First-principles data

tetragonal Y16Hf4N21 (space group P-4) (spin polarisation off) was studied in r2SCAN meta-GGA, where its E_f equals -1.86 eV/atom.